DFT results

formula  space group  system  functional  remark  result
orthorhombic (Pca2_1) ZrO2(001) ferroelectric capacitor with Ir(111) electrodes at zero bias  -  8 cation planes thick, fcc Ir strained to fit the film, abrupt single-domain model, polarization counted from cubic fluorite  HSE06 band edges on the r²SCAN+rVV10 line-up  this method missed its lab check; the electrode is strained by up to 6.2%  Φn (P pointing away from the interface) 3.02 eV; electron Schottky barrier height with polarization pointing toward the interface 2.71 eV; hole barrier Φh at the interface with negative bound polarization charge 2.54 eV; hole SBH at the interface on the head side of the polarization vector 2.85 eV
Ta-substituted InGaZnO4 (R3m, 25% of the In sublattice, 3.1×10²¹ cm⁻³)  -  crystal with Ga and Zn in separate layers, periodic array of neutral dopants, at the undoped r2SCAN lattice, no spin-orbit coupling  LAK on r²SCAN geometries  not checked against measurements  net magnetisation per impurity atom 0.95 μ_B; Ta local moment 0.70 μ_B; local magnetic moment on the neighbors of Ta -0.01 μ_B
gas-phase dissociation Ir(acac)⁺ → Ir⁺ + acac  -  acac: acetylacetonato  ωB97M-V//ωB97X-D3(BJ)  not checked against measurements; includes a large, rough spin-orbit shift; a ground state's spin is unsure  ΔE of dissociation at 0 K 5.22 eV
N on O's site in amorphous In-Ga-Zn oxide (In:Ga:Zn = 10:1:1)  -  at an O site originally bonded to In at 2.01 Å, In at 2.12 Å, In at 2.14 Å  HISS  a learned potential made the glass; not checked against measurements, and a related check on crystals missed; one site in one model  reaction energy for filling the oxygen vacancy with ½N2 (charge state 0 → -1, Fermi level at the CBM, negative if favorable) 1.19 eV; reaction energy for filling the oxygen vacancy with ½N2 (charge state +2 → -1, Fermi level at the CBM, negative if favorable) 0.16 eV
gas-phase ion-pair formation e⁻ + HfCp2F2 → HfCp2F⁺ + F⁻ + e⁻  -  -  ωB97M-V//ωB97X-D3(BJ)  not checked against measurements  minimum energy thermochemically required for the reaction at 0 K 8.73 eV
bare Ru(0001)  -  C atom (in C12H13Ru; bonded to H and 2 C, and to 2 Ru of the surface; one of 2 alike) of reacted (benzene)(1,3-cyclohexadiene)ruthenium (split into C12H13Ru (on Ru) and H (on Ru)), coverage 0.99 per nm²  r²SCAN ΔSCF on r²SCAN+rVV10 geometries  not checked against measurements; other products may be lower  core-level C 1s binding-energy shift (relative to C bonded to H, 2 C and Ru in gaseous Ru(C6H6)(chd), 1.41, 1.42 and 2.24 Å from its heavy neighbours, after adding the adsorbate-free surface's work function) -0.55 eV; initial-state part of the C 1s shift (relative to C bonded to H, 2 C and Ru in gaseous Ru(C6H6)(chd), 1.41, 1.42 and 2.24 Å from its heavy neighbours, after adding the adsorbate-free surface's work function) 2.01 eV; final-state (screening) part of the C 1s shift (relative to C bonded to H, 2 C and Ru in gaseous Ru(C6H6)(chd), 1.41, 1.42 and 2.24 Å from its heavy neighbours, after adding the adsorbate-free surface's work function) -2.56 eV
shorted capacitor of monoclinic (P21/c) HfO2 (001) between Ti-ended TiN(111) electrodes  -  8 cation planes thick, clamped to the polar phase's lattice, twofold axis a along the polar phase's long axis, rock-salt TiN strained to fit the film, abrupt single-domain model, planes counted from an interface, mean of both sides  r²SCAN+rVV10  not checked against measurements  Bader charge averaged over the cations in cation plane 1 1.98 e; Bader charge averaged over the cations in cation plane 2 2.64 e; Bader charge averaged over the cations in cation plane 3 2.64 e; Bader charge averaged over the cations in cation plane 4 2.64 e
surface reaction SiH4(ads) + Cl(ads) → SiH3(ads) + HCl(ads) on Si-terminated hexagonal MoSi2(10-11)  -  -  rev-vdW-DF2  -  d(Si–H) at the transition state for the bond being cleaved 2.07 Å; H–Cl distance in the transition state, forming bond 1.59 Å; transition-state imaginary-mode wavenumber with immobile slab atoms, sign dropped 610 1/cm; net Bader charge on the adsorbate in the activated complex -0.21 e; ZPE correction to Ea,fwd -0.12 eV
Pd2Si  P-62m  O migration by the interstitial mechanism, in the slowest direction, within the (001) plane  r²SCAN + harmonic transition-state theory  not checked against measurements; one saddle of the network is mostly a move of host atoms, with an assumed prefactor; reaching this path from the most stable site may cost more  log₁₀[D(100 °C)/(m² s⁻¹)] -30.8; log₁₀[D(400 °C)/(m² s⁻¹)] -20.4; log₁₀[D(800 °C)/(m² s⁻¹)] -15.6; diffusion activation energy Q (from the slope of the Arrhenius plot at 400 °C) 1.72 eV; log10 of the diffusion pre-exponential factor D0 (m²/s) at 400 °C -7.6
gaseous Co(NH2)(chd)⁺  -  quartet, cation of: amido(1,3-cyclohexadiene)cobalt  r²SCAN-D4//ωB97X-D3(BJ)  the doublet is spin-contaminated, so the true gap may differ much; a ground state's spin is unsure  electronic energy of the doublet relative to the quartet -0.29 eV
amorphous Si2N2O with surface coverages of 1.7 nm⁻² for NH2, 3.4 nm⁻² for OH and 3.4 nm⁻² for NH  -  reaction N-H* + SiMe3(NMe2) → N-SiMe3* + HNMe2 (SiMe3(NMe2) = (dimethylamino)trimethylsilane), 1.18 nm² cell  HSE06-D3(BJ)//r²SCAN+rVV10  not checked against measurements; its edge-sharing tetrahedra may be unusually reactive; one patch of a glass that a learned potential made; the slab has a lower form  reaction energy to the adsorbed products, relative to the separated reactants -0.92 eV; reaction energy including product desorption, relative to the separated reactants -0.56 eV; energy of desorption of the volatile product 0.36 eV
dissociative electron attachment to gas-phase CFClBrI yielding CFBrI⁻ + Cl  -  -  CCSD(T)//ωB97X-D3(BJ)  not checked against measurements  minimum energy thermochemically required for the reaction at 0 K 0.68 eV